DFT (PBEsol) run on maslovite (PtBiTe), (0 0 1) surface, 6.8 Å thick film (remark: doubtful: it includes the strain energy of another functional's geometry) finished: surface energy = 0.70 J/m²
DFT (r2SCAN) run on TlGaSe₂ (I4/mcm), (1 0 0) surface, 3.9 Å thick film (remark: doubtful: it includes the strain energy of another functional's geometry) finished: surface energy = 0.22 J/m²
DFT (PBEsol) run on TiPdGe (P-62m), (10-10) surface, 3.8 Å film finished: surface energy = 1.94 J/m²
PBE+U run on LiCuO₂ (C2/m), (1 0 0) surface, 7.5 Å thick film (remark: doubtful: it includes the strain energy of another functional's geometry) finished: surface energy = 0.11 J/m²
DFT (PBE) run on NbMoN₂ (P-6m2), (11-20) surface, 5.9 Å thick film (remark: doubtful: it includes the strain energy of another functional's geometry) finished: surface energy = 1.81 J/m²
DFT (PBE) run on ordered Hf₀.₅Ti₀.₅O₂ (P2/c), (0 0 1) surface, 10.1 Å thick film (remark: doubtful: it includes the strain energy of another functional's geometry) finished: surface energy = 1.02 J/m²
DFT (PBE) run on In₂GaAlSb₄ (R3m), (11-20) surface, 4.6 Å thick film finished: surface energy = 0.32 J/m²
MACE-MPA-0 (machine-learned potential) run on LuNbO₄ (P2₁), (0 0 1) surface, 10.7 Å thick film finished: surface energy = 1.98 J/m²
MACE-MPA-0 (machine-learned potential) run on RuNiCu (I4mm), (1 1 0) surface, 9.1 Å thick film finished: surface energy = 2.06 J/m²
MACE-MPA-0 (machine-learned potential) run on ZrGeO₄ (Cmmm), (1 0 0) surface, 9.8 Å thick film finished: surface energy = 0.77 J/m²
DFT (LDA) run on FeNi₃B₂ (Fmm2), (1 1 0) surface, 5.4 Å thick film (remark: not the ground state; doubtful: it includes the strain energy of another functional's geometry) finished: surface energy = 3.04 J/m²
MEAM (force field) run on NiCu (P4/nmm), (1 1 0) surface, 3.5 Å thick film finished: surface energy = 1.60 J/m²
DFT (LDA) run on GaAl₂As₃ (Immm), (0 0 1) surface, 5.6 Å thick film finished: surface energy = 1.15 J/m²
DFT (PBEsol) run on MgScSe2I (I-4m2), (100) surface, 8.5 Å film finished: surface energy = 0.31 J/m²
PET-OMat-S (machine-learned potential) run on TiSnS₄ (Imma), (1 1 0) surface, 7.6 Å thick film finished: surface energy = 0.27 J/m²
DFT (r2SCAN) run on tetragonal NaBH₄ (P4₂/nmc), (0 0 1) surface, 8.7 Å thick film (remark: doubtful: it includes the strain energy of another functional's geometry) finished: surface energy = 0.18 J/m²
DFT (PBE) run on hexagonal GeO₂, (0001) surface, 5.7 Å thick film (remark: doubtful: it includes the strain energy of another functional's geometry) finished: surface energy = 1.65 J/m²
DFT (PBE) run on ScInN2 (P4/mmm), (110) surface, 4.6 Å film (remark: doubtful: it includes the strain energy of another functional's geometry) finished: surface energy = 0.80 J/m²
DFT (PBEsol) run on Ti₂HfCN₂ (I4/mmm), (1 1 0) surface, 8.9 Å thick film (remark: doubtful: it includes the strain energy of another functional's geometry) finished: surface energy = 1.52 J/m²
DFT (PBE) run on B2 FeRh (Pm-3m), (110) surface, 10.6 Å film finished: surface energy = 1.91 J/m²
DFT (PBE) run on B19 MoIr (Pmma), (100) surface, 13.4 Å film finished: surface energy = 2.47 J/m²
PET-OMat-S (machine-learned potential) run on YB₂C₂ (P4/mbm), (1 0 1) surface, 5.8 Å thick film finished: surface energy = 1.80 J/m²
DFT (LDA) run on In₂GaSb₂As (Imm2), (1 0 0) surface, 8.8 Å thick film (remark: doubtful: it includes the strain energy of another functional's geometry) finished: surface energy = 0.56 J/m²
PET-OMat-S (machine-learned potential) run on TiAs (P6₃/mmc), (11-20) surface, 3.6 Å thick film finished: surface energy = 0.89 J/m²
DFT (r2SCAN) run on ZrN (P63/mmc), (10-10) surface, 8.2 Å film (remark: doubtful: it includes the strain energy of another functional's geometry) finished: surface energy = 2.19 J/m²
SevenNet-l3i5 (machine-learned potential) run on NaMgF3 (Pnma), (100) surface, 8.2 Å film finished: surface energy = 0.60 J/m²
DFT (PBEsol) run on Li₂NbBiO₆ (R-3), (11-20) surface, 5.3 Å thick film (remark: doubtful: it includes the strain energy of another functional's geometry) finished: surface energy = 0.89 J/m²
PBE+D3(BJ) run on cassiterite (SnO₂), (1 0 1) surface, 10.8 Å thick film (remark: doubtful: it includes the strain energy of another functional's geometry) finished: surface energy = 1.75 J/m²
DFT (r2SCAN) run on Sc₂Ni₂Sn (P4/mbm), (1 0 0) surface, 7.0 Å thick film (remark: doubtful: it includes the strain energy of another functional's geometry) finished: surface energy = 1.57 J/m²
DFT (PBEsol) run on Ti₂CN (R-3m), (11-20) surface, 9.0 Å thick film finished: surface energy = 3.52 J/m²
DFT (LDA) run on hexagonal NiSe (P6₃/mmc), (10-10) surface, 9.5 Å thick film (remark: doubtful: it includes the strain energy of another functional's geometry) finished: surface energy = 0.97 J/m²
DFT (PBEsol) run on MgY₂C₂ (P-6m2), (11-20) surface, 3.7 Å thick film finished: surface energy = 0.90 J/m²